Computed values

Calculations on LiAlO2 in P63/mmc with optB88-vdW yield a computed direct gap E_g,dir of 4.161 eV. With WC, we obtain for Hf2FeIn in P4/mmm a D(E) averaged from about 0.2 eV below to about 0.2 eV above E_F of 0.966 states/eV per atom. Calculations on Ag2CaGe (silver calcium germanide) in Fm-3m with RPA@r²SCAN yield a heat of formation of -0.1 eV/atom. Calculations on Rb3VTe4 (rubidium vanadium telluride) in I-43m with r²SCAN+D3(BJ)-ATM yield a heat of formation of -0.9 eV/atom.